BC₂N (space group P222₁), neutral V_C center (next to 2 C and 2 N), in-plane strain: -0.8% biaxial, plane: (010), cell size: 64 atoms, μ_i = μ_i(pure element) / r²SCAN / E_f 4.9 eV
InTiF4 (space group P-43m) / GGA-PBE / mean atomic volume 24 Å3/atom
Nb₆C₂N (space group P312) / LDA (remark: doubtful: it includes the strain energy of another functional's geometry) / excess enthalpy over a mechanical mixture of P-31m Nb₂N and P-31m Nb₂C -12.43 meV per atom
PtSnS (space group P213) / LAK / calculated energy gap 1.0 eV
InGaSe₂ (space group Pm), 2D form, 2 monolayers / HSE06@PBE / E_vac − E_CBM 4.1 eV
SnGeI₄ (space group P2/m) / LDA / isotropic shear modulus μ (Hill approximation) 8.49 GPa / Young's modulus E in the Hill approximation 21.98 GPa / Poisson's ratio (Hill) 0.295
SnGeS₃Se (space group P1) / GGA-PBEsol / static ε_r 10
CeNi₂SiGe(100) surface (space group I4mm), 4.1 Å thin film / GGA-PBE (remark: doubtful: the average over energy may be far from the value at the Fermi level itself, and can even change the other way) / electronic density of states near the Fermi level (within about 0.2 eV) 1.789 states/eV per atom